Calculated properties

- sinoite (Si2N2O), nitrogen monovacancy (V_N), charge 0, spin 1/2, about C1 symmetry, nucleus: Si with 1 O at 1.63 Å and 2 N at 1.72 to 1.75 Å, 3.22 Å from the atom with the most spin: HSE06 (remark: a lower, rearranged state exists; the state is in doubt; the isotropic part lacks core polarization) ²⁹Si HFC A_xx (principal value of smallest magnitude) -328 MHz, intermediate-magnitude principal value of the ²⁹Si hyperfine tensor -330 MHz, largest-magnitude principal component of A(²⁹Si) -391 MHz
- the reaction CH3CHCH2* → CH3CCH2* + H* on N/Ti-terminated TiN(100): harmonic transition-state theory on optB88-vdW//rev-vdW-DF2 (remark: the same calculation in rev-vdW-DF2 missed its lab check on barriers) log10 k_f(200 °C) in s⁻¹ -2.4, log10 k_f(300 °C) in s⁻¹ 0.2, log10 k_f(400 °C) in s⁻¹ 2.0, log10 of the reverse reaction rate per site in s⁻¹ at unit coverages and 300 °C 7.2, log₁₀ of the surface reaction probability per collision from the gas phase at 300 °C -11.2